First-principles data

* Co4NiSi5 (P4/m): r²SCAN (remark: doubtful: the cell may not be fully relaxed) density of states within about 0.4 eV of the Fermi level 0.465 states/eV per atom, spin polarisation near the Fermi level -23.51 %, largest spin moment on one atom 0.479 μB
* SSe₂Te₂Zn₅ (Cm, No. 8), neutral point defect Teᵢ, 30-atom cell, from the pure elements: r²SCAN formation energy 2.75 eV
* Hg₃Te₅Zn₂ (Imm2, No. 44), (100) surface, 8.9 Å film: optB88-vdW electron affinity 3.99 eV
* Zr2IrZn (P21/m), (010) surface, 6.5 Å film: r²SCAN mean distance to the nearest neighbour 2.680 Å, distance between the film's outermost nuclei 4.791 Å, shortest distance between two atoms 2.595 Å
* Al₂AsGaN₂ (P3m1, No. 156), neutral point defect V_As (site 1 of 2), 48-atom cell: BEEF-vdW density of states within about 0.4 eV of the Fermi level 0.135 states/eV per atom
* Hf₂SSe₃ (P2/m, No. 10), 2D sheet, 1 layer: r2SCAN+D3(BJ) cleavage energy 0.33 J/m²
* CoRhTaZn (F4̄3m, No. 216): LDA magnetic moment 0.00 μB per atom
* AgAl (Fd3̄m, No. 227), (001) surface, 10.0 Å film: EAM (force field) surface energy 1.01 J/m²